Simulation summary

r²SCAN on HSE06 geometries predicts that Li substituting for Mg paired with N substituting for O (Li_Mg–N_O) in MgO (magnesium oxide) (Fm-3m) (charge +3, spin 1/2, about Cs symmetry, nucleus: Mg with 5 O at 1.95 to 2.14 Å and 1 N at 2.34 Å, 2.34 Å from the atom with the most spin, mean of 2 alike) (remark: the isotropic part lacks core polarization) has a ²⁵Mg isotropic hyperfine coupling constant of 1.38 MHz and an axial component b of the ²⁵Mg hyperfine tensor (A∥ = A_iso + 2b) of 0.16 MHz.